Computed values

Calculations on an O atom (bonded to 2 In and 2 Zn; 2.82 Å from the defect) at interstitial H (charge -1; as H on metal; nearest metals Zn at 1.7 Å, Zn at 1.7 Å, Zn at 1.8 Å, Zn at 2.8 Å and In at 3.2 Å) in amorphous oxide of In and Zn in the atomic ratio 1:2 with r2SCAN (remark: such values missed their lab check; a learned potential made the glass; it may ionize in a larger cell; usually not the lowest form at this charge) yield a ¹⁷O C_Q of 1.77 MHz and an EFG asymmetry parameter η of 0.34.

Calculations on the reaction aniline → NHPh* + H* (by N-H scission) on OH-terminated a-MoO3 (4.1 OH/nm²) as a model for molybdenum native oxide (A = 1.46 nm² per cell) with r2SCAN+rVV10 (remark: this method missed its lab check on barriers; a spin crossing wasn't calculated; an electron probably moves on adsorption; its electronic state is in doubt; one patch of a glass that a learned potential made; the adsorbed molecule is an ion; the path was followed in a higher electronic state) yield a ΔE‡ (from the adsorbed state) of 1.47 eV.

With rev-vdW-DF2, we obtain for an ordered monolayer of the phosphonic acid C4H11O3P (R-PO(OH)2 → RPO3* + H2, R = butyl) on bare Mo(110) (4.09 molecules per nm², 2 per cell) (remark: this kind of calculation missed its lab check; such tilts were far too large) a mean θ_tilt (tail axis to surface normal) of 43.5 deg.

With PBE0-D3(BJ)//ωB97X-D3(BJ), we obtain for the gas-phase dissociative electron attachment e⁻ + BiI → Bi⁻ + I (remark: not checked against measurements) a 0 K thermochemical threshold energy of 1.11 eV.

Calculations on Os on Al's site in α-Al2O3 (R-3c) (net spin 3 μB at charge +2 and 2 μB at charge +1) with r2SCAN (remark: such barriers missed their lab check, and real ones can be far lower) yield a hole capture barrier Eb (classical, CCD, initial charge state q = +1) of 0.13 eV and an activation barrier for capture of a hole at charge +1, Marcus model of 0.12 eV.

With scalar-relativistic Hartree-Fock, we obtain for a pair of neutral O and Hg atoms in vacuum (lowest-lying state found, central collision (b = 0), energy in the centre-of-mass frame) (remark: not checked against measurements) a turning-point distance for a collision energy of 1000 eV of 0.4985 Å and a turning-point distance for a collision energy of 3000 eV of 0.3361 Å.

With r2SCAN on r2SCAN+rVV10 geometries, we obtain for an N atom (in C4H11NSi; bonded to 2 C and Si; accepting an H bond from O) of the adsorbed product of the step O-SiMe2(NMe2)* + H → O-SiMe(NMe2)(CH2)* + H2 (earlier: SiMe2(NMe2)2 binds at O-H and loses NMe2 as HNMe2) on α-cristobalite SiO2(101) with 4.9 single silanols per nm² (coverage 0.61 per nm²) (remark: the product may have lower forms) a Bader effective charge of nitrogen in the ground state of -1.51 e, a QTAIM charge of N in the presence of the core hole, including the hole's charge of -1.32 e and a ΔN_Bader of the adsorbate (core-hole state minus ground state, overestimates charge transfer) of 0.13.

Calculations on Cu2SrSi2 (I4/mmm, no. 139) with RPBE (remark: not checked against measurements) yield a Fermi surface area (both spin channels included) of 23.7 Å⁻², a mean Fermi velocity vF of 8.15 ×10⁵ m/s and a DOS at EF of 0.331 states/(eV atom).

With r2SCAN+rVV10//rev-vdW-DF2, we obtain for the reaction Ni(iPr-dad)2(g) + 3 Al(N(CH3)2)3(g) → NiAl3(s) + 3 HN(CH3)2(g) + 6 CH3CCH(g) + 10 HCN(g) + 31/2 H2(g) (iPr-dad: 1,4-diisopropyl-1,4-diazabutadiene) (remark: this method missed its lab check, putting depositions too far uphill) a reaction energy without zero-point or thermal corrections of 37.38 eV, a reaction free energy at 200 °C with each gas at 1 bar of 11.05 eV, a reaction free energy at 300 °C with each gas at 1 bar of 6.53 eV and a reaction free energy at 400 °C with each gas at 1 bar of 1.99 eV.

With HSE06, we obtain for the point defect Bi(Ge) in ordered Ge0.25Si0.75 (P-4m2, no. 115) (atomically ordered alloy, each species in equilibrium with its pure elemental phase) (remark: not checked against measurements) a midgap formation energy of 1.34 eV, a thermodynamically stable charge state at EF = E_VBM + Eg/2 of 1 e, a formation energy E_f of the defect with charge +1 for a Fermi level at the top of the valence band of 0.88 eV and a formation energy E_f of the defect with charge 0 for a Fermi level at the top of the valence band of 1.66 eV.

With r2SCAN, we obtain for In2O3 (Ia-3) with Tl on 6.25% of the In sites (1.9×10²¹ cm⁻³) (periodic array of neutral dopants, site beside 6 O, at the undoped r2SCAN lattice, site symmetry 2, no spin-orbit coupling) (remark: not checked against measurements; another form is close in energy, and other methods may prefer it; other states lie between the host-like edges) a calculated minimum filled-to-empty band gap E_gap of the doped material across the Brillouin-zone sampling points of 1.425 eV.

With LDA, we obtain for a 5-layer stack of MoS2 in AbA CaC BcB CbC BcB stacking (bottom-up stacking notation, uppercase anions) (remark: not checked against measurements) a vdW gap d_vdW between layers 1 and 2 from the bottom (atomic plane to atomic plane) of 2.894 Å, a vdW gap d_vdW between layers 2 and 3 from the bottom (atomic plane to atomic plane) of 2.898 Å, a vdW gap d_vdW between layers 3 and 4 from the bottom (atomic plane to atomic plane) of 2.929 Å and a vdW gap d_vdW between layers 4 and 5 from the bottom (atomic plane to atomic plane) of 2.926 Å.

With PBEsol ΔSCF on r2SCAN+rVV10 geometries, we obtain for a Cl atom (in Cl2HSi; bonded to Si; one of 2 alike) of reacted SiHCl3 (split into Cl2HSi (on Ge) and Cl (on Si)) on Si0.5Ge0.5(100)-p(2×2) (clean, asymmetric-dimer model) (adsorbed at a surface density of 0.82 × 10¹⁴ per cm²) (remark: its lab check passed, but had no case like this; one random arrangement of the alloy; other products may be lower) a Cl 2p3/2 BE (vs. E_vac of the adsorbate-free surface, one-point calibration to experiment) of 204.61 eV.

With r2SCAN, we obtain for Cl on O's site in amorphous Ga-Zn oxide (Ga:Zn = 5:1) (at an O site originally bonded to Ga at 1.90 Å, Ga at 1.92 Å, Zn at 2.01 Å, Zn at 2.12 Å) (remark: a learned potential made the glass; not checked against measurements; one site in one model) a reaction energy for filling the oxygen vacancy with ½Cl2 (charge state 0 → +1, Fermi level at the CBM, negative if favorable) of -1.11 eV and a reaction energy for filling the oxygen vacancy with ½Cl2 (charge state +2 → +1, Fermi level at the CBM, negative if favorable) of -2.21 eV.

With RPBE on r2SCAN+rVV10 geometries, we obtain for one K atom on free-standing monolayer 1T-ZrS2 with one S vacancy in the upper face (remark: not checked against measurements) a penetration barrier from above, relative to the landing site of 3.69 eV, an out-of-plane diffusion barrier across the sheet from the bottom side, from the landing site of 3.92 eV and a barrier to cross the sheet from its most stable binding site of 3.97 eV.

Calculations on interstitial carbon near the 4H-SiC(1-100)/SiO2 interface (1.1 Å into the amorphous SiO2 from interface 1, bonded to 1 C + 1 O at charge +2, bonded to 1 O + 2 Si at charge -2) with HSE06 (remark: one site in one model; one charge is only metastable; includes a wider rearrangement of the stack; the defect moves or rebonds away from this site; this method missed its lab check) yield an Et − Ev (-1/-2), 4H-SiC of 3.49 eV, an E_CBM − ε(-1/-2) in 4H-SiC of -0.36 eV, a -1/-2 trap level above the valence band edge of amorphous SiO2 of 5.67 eV and a conduction band minimum of amorphous SiO2 minus the (-1/-2) charge transition level of 1.80 eV.

Calculations on gaseous MgCl(NHtBu) (name: (tert-butylamido)chloromagnesium) with binary-encounter-Bethe (BEB) theory on Hartree-Fock orbitals with an ωB97M-V threshold (remark: not checked against measurements) yield a rate coefficient for ionization by electron impact (Maxwell–Boltzmann distribution, k_BT_e = 2 eV) of 5.6e-16 m³/s, a rate coefficient for ionization by electron impact (Maxwell–Boltzmann distribution, k_BT_e = 3 eV) of 4e-15 m³/s, a rate coefficient for ionization by electron impact (Maxwell–Boltzmann distribution, k_BT_e = 5 eV) of 2.5e-14 m³/s and a rate coefficient for ionization by electron impact (Maxwell–Boltzmann distribution, k_BT_e = 10 eV) of 1.3e-13 m³/s.

With ωB97M-V/C-PCM//B3LYP-D4, we obtain for aqueous-phase acidic hydrolysis of the silicon–nitrogen bond by H3O⁺ in silicon nitride modeled as the Si(NH2)F2-N(SiH3)2 cluster (plus 3 explicit H2O, etchant conc. 1 M, proceeding associatively) (remark: this method missed its lab check; ωB97M-V's Si-N barriers are far below those from measured etch rates) a Δ‡G at 25 °C (greatest increase from the reactants or any preceding local minimum) of 31.3 kJ/mol and a log10 of the reaction rate per bond in 1/s from the Eyring equation at 25 °C with 1 M etchant of 7.3.

With r2SCAN, we obtain for random fcc Al0.833Mg0.167 alloy with an intrinsic stacking fault on (111) (unsegregated) (remark: this method missed its lab check) a stacking fault energy (SFE) of 115 mJ/m².

With transition-state theory on optB88-vdW//r2SCAN+rVV10, we obtain for MoCl5 adsorbed on a full inhibitor layer of (dimethylamino)trimethylsilane (bound by SiMe3(NMe2) + H* → SiC3H9* + C2H7N; 2.5 per nm²) on amorphous RuO2 film on Ru(0001) bearing 3.8 OH/nm² (model of the native oxide on Ru) (A = 1.57 nm² per cell) (remark: not checked against measurements; its electronic state is in doubt; one patch of a glass that a learned potential made; with estimated vibrations) an Arrhenius Ea for molecular desorption at 400 °C of 0.67 eV, a log10 of the rate coefficient for molecular desorption in s⁻¹ at 250 °C of 10.3, a log10 of the rate coefficient for molecular desorption in s⁻¹ at 400 °C of 11.8 and a log10 of the rate coefficient for molecular desorption in s⁻¹ at 550 °C of 12.7.

Calculations on a Zn atom (with a share of the trapped electrons; neighbours O at 1.91, 1.95 and 2.02 Å; nearest metal In at 2.60 Å; 2.06 Å from the defect) at an O vacancy holding one H (charge -1; as H on metal; the missing O was bonded to 2 Ga and 1 Zn; nearest metals In at 1.8 Å, Zn at 2.1 Å, Ga at 2.7 Å, In at 3.0 Å and Ga at 3.1 Å) in amorphous 1:1:2 indium-gallium-zinc oxide with LAK on r2SCAN geometries (remark: such values missed their lab check; a learned potential made the glass; it may ionize in a larger cell; metals trap two of the electrons, and in HSE06 such forms are almost never as stable as charge +1) yield a ⁶⁷Zn C_Q of 23.7 MHz and an EFG asymmetry parameter η of 0.36.

With r2SCAN with a full core hole, we obtain for an O atom (of a hydroxyl; neighbours Ga at 1.87 Å (which has 4 O), In at 2.21 Å (6 O), Zn at 2.30 Å (5 O); H at 0.977 Å; 0.98 Å from the defect) at interstitial H (charge +1; as a hydroxyl; nearest metals Ga at 2.4 Å, Zn at 2.7 Å, In at 2.7 Å, Ga at 2.8 Å and In at 3.0 Å) in amorphous 1:2:1 indium-gallium-zinc oxide (broadening width 1 eV, energies corrected to reproduce the experimental peak in ZnO) (remark: not checked against measurements; a learned potential made the glass) an O K-edge absorption intensity at the top of peak 1 of 2 (as a cross section) of 1.54 Mb and a cross section at the 2nd of 2 maxima in the O K-edge NEXAFS of 0.69 Mb.

With HSE06+D3(BJ)//r2SCAN+rVV10, we obtain for a 6-atom W cluster on bare MgO(100) (lowest form found, unreacted with the surface) (remark: the same calculation in r2SCAN+rVV10 missed its lab check) an average adatom–adatom binding energy per atom of the cluster, isolated-adatom reference (positive = attractive) of 3.12 eV, a binding energy per atom relative to free atoms (positive = bound) of 4.82 eV and an E_4 + E_2 − EN (adsorbed clusters, N the total number of atoms) of 5.20 eV.

With r2SCAN, we obtain for As-site-doped InAs (F-43m) with 6.6×10²⁰ Si atoms per cm³ (3.7% of that sublattice) (neutral dopants in a periodic supercell, lattice constants fixed at the undoped r2SCAN+rVV10 values, without SOC) (remark: the same calculation in HSE06 missed its lab check) a calculated doping-induced band gap change between the host-like band edges of -0.011 eV.

Calculations on 3L GaS (AbbA BccB CaaC) (bottom-up stacking notation, uppercase anions) with rev-vdW-DF2 with spin-orbit coupling (remark: not checked against measurements) yield a VBM energy at 0.13 of the way from Γ to K, with the vacuum level above the slab set to zero of -6.008 eV, a fraction of the VBM state localized on layer 1 from the bottom of 23 %, a fraction of the VBM state localized on layer 2 from the bottom of 51 %, a fraction of the VBM state localized on layer 3 from the bottom of 26 %, a CBM energy at the Γ point referenced to the top-surface vacuum level of -4.162 eV and a wavefunction weight on layer 1 from the bottom at the conduction band edge Ec of 32 %.

With harmonic transition-state theory on optB88-vdW//rev-vdW-DF2, we obtain for the reaction Ru(acac)2* + O* → Ru(acac)* + CH3C(O)2CHC(CH3)O* on Ru(10-15) (acac: acetylacetonate) (remark: the same calculation in rev-vdW-DF2 missed its lab check on barriers; a much lower path may exist) a log10 k_fwd (s⁻¹ per site, unit coverages) at 200 °C of -13.7, a log10 k_fwd (s⁻¹ per site, unit coverages) at 300 °C of -9.2, a log10 k_fwd (s⁻¹ per site, unit coverages) at 400 °C of -6.0 and a log₁₀(k_−1/s⁻¹), reverse step, per site with θ = 1 for each reacting adsorbate, T = 300 °C of -4.0.

With r2SCAN+rVV10, we obtain for one Mo atom on unsupported monolayer h-BN with one missing B atom (remark: this method missed its lab check) a binding energy at the global-minimum site with respect to the free atom, positive if bound of 9.26 eV, a saddle-point energy for permeation relative to the free atom of -7.03 eV, an adsorption energy at the most stable site relative to bulk Mo, negative if more stable than the bulk of -3.27 eV, an energy change on moving one Mo atom from the bulk to the transition state for crossing the sheet of -1.04 eV, an energy at the global minimum site vs. adatom on the pristine sheet of -9.01 eV and an energy difference between the penetration transition state and an adatom on the pristine sheet, positive if the transition state is higher of -6.78 eV.

With RPBE on r2SCAN+rVV10 geometries, we obtain for one Cr atom on free-standing graphene with a single C vacancy, at 4% biaxial tension (remark: the same calculation in r2SCAN+rVV10 missed its lab check) a binding energy at the global-minimum site with respect to the free atom, positive if bound of 6.57 eV, a saddle-point energy for permeation relative to the free atom of -4.64 eV, an energy at the global minimum site vs. adatom on the pristine sheet of -6.43 eV and an energy difference between the penetration transition state and an adatom on the pristine sheet, positive if the transition state is higher of -4.49 eV.

Calculations on dissociative electron capture by gaseous CI2 to give CI⁻ and atomic iodine with r2SCAN-D4//ωB97X-D3(BJ) (remark: not checked against measurements) yield a 0 K thermochemical threshold energy of 0.27 eV.

Calculations on SiCl2 adsorbate on IrSi(011) with Si termination, indexed with axes b < a < c with detailed balance with unit sticking on RPBE//rev-vdW-DF2 (remark: the same calculation in rev-vdW-DF2 missed its lab check on binding energies; some starts fell apart, so it may be short-lived) yield a lg(k_des/s⁻¹) at T = 200 °C of -5.9, a lg(k_des/s⁻¹) at T = 300 °C of -1.9 and a lg(k_des/s⁻¹) at T = 400 °C of 0.9.

Calculations on a Zn atom (bonded to 4 O; 3.54 Å from the defect) at an O vacancy holding one H (charge +1; as H on metal; the missing O was bonded to 1 In, 1 Ga and 2 Zn; nearest metals Zn at 2.0 Å, Zn at 2.0 Å, Ga at 2.2 Å, In at 2.9 Å and Zn at 3.1 Å) in amorphous In-Ga-Zn oxide (In:Ga:Zn = 2:1:2) with r2SCAN (remark: not checked against measurements; a learned potential made the glass; includes a lasting rearrangement of the glass; without the cell's charged background, about 0.2 eV higher per unit of positive charge; with the core hole its sign may differ) yield an initial-state Zn 1s core-level binding energy shift relative to the Zn average in the defect-free film of 0.52 eV and an initial-state contribution to the Zn 1s binding energy shift, referenced to the same atom with no defect present of 0.22 eV.

Calculations on hexafluoroacetylacetone (enol) adsorbed on bare θ-TaN(0001), ending in Ta (coverage 1.12 per nm², reacted: split into C5HO2F6 (on Ta) and H (on Ta), 1 O-H bond opened) with r2SCAN+rVV10 (remark: this method missed its lab check; the surface is metastable, as it has a lower form; other products may be lower) yield a reaction energy for chemisorption from the gas, with reaction at the surface (negative = exothermic) of -7.35 eV.